- MoBaO3F2 (space group #2): G0W0 with the Bethe-Salpeter equation (from r2SCAN) energy of the lowest direct exciton by G0W0 and the Bethe-Salpeter equation 3.98 eV, computed binding energy of the exciton that the optical gap counts 3.00 eV
- C18H16N4S2 (space group #14): G0W0 with the Bethe-Salpeter equation (from r2SCAN) energy of the lowest direct exciton by G0W0 and the Bethe-Salpeter equation 1.74 eV, computed binding energy of the exciton that the optical gap counts 0.50 eV, binding energy of the lowest singlet exciton on G0W0's levels 0.50 eV
- rhombohedral LaAlO3 (space group R-3c): G0W0 with the Bethe-Salpeter equation (from r2SCAN) energy of the lowest direct exciton by G0W0 and the Bethe-Salpeter equation 6.06 eV, computed binding energy of the exciton that the optical gap counts 0.34 eV
- LiBe4In4Al5Si6N20 (space group Pc): G0W0 with the Wannier-Mott model (from r2SCAN) (remark: with the binding by the Wannier-Mott model) energy of the lowest direct exciton by G0W0 and the Bethe-Salpeter equation 4.99 eV
- zirconium dioxide (space group #137): G0W0 with the Bethe-Salpeter equation (from r2SCAN) energy of the lowest direct exciton by G0W0 and the Bethe-Salpeter equation 5.77 eV, computed binding energy of the exciton that the optical gap counts 0.42 eV
- SrHgSb2O7 (space group P4122): G0W0 with the Bethe-Salpeter equation (from r2SCAN) energy of the lowest direct exciton by G0W0 and the Bethe-Salpeter equation 2.66 eV, computed binding energy of the exciton that the optical gap counts 0.26 eV
- ZrP2S6 (space group #84): G0W0 with the Bethe-Salpeter equation (from r2SCAN) energy of the lowest direct exciton by G0W0 and the Bethe-Salpeter equation 2.86 eV, computed binding energy of the exciton that the optical gap counts 0.40 eV
- BeHgS2 (space group #122): G0W0 with the Wannier-Mott model (from r2SCAN) energy of the lowest direct exciton by G0W0 and the Bethe-Salpeter equation 2.77 eV